Calculated properties

With HSE06 hybrid DFT, we obtain for the $\mathrm{C_{Si}}$-$\mathrm{C_{Si}}$ associate in quartz (silica) in P3$_2$21 (charge +1, spin 1/2, about C1 symmetry, nucleus: O with 1 Si at 1.66 Å, with the most spin) a l = 1 component of the spin population in the atom's PAW sphere of 0.724 electrons.
With HSE06 hybrid DFT, we obtain for a $\mathrm{S_{O}}$ center in monoclinic hafnium oxide in P2$_1$/c (charge +3, spin 1/2, on the O site with 3 Hf at a mean 2.08 Å, about C1 symmetry, nucleus: O with 4 Hf at 2.10 to 2.26 Å, 2.89 Å from the atom with the most spin) (remark: this charge is never the stable one) a l = 1 component of the spin population in the atom's PAW sphere of 0.010 electrons.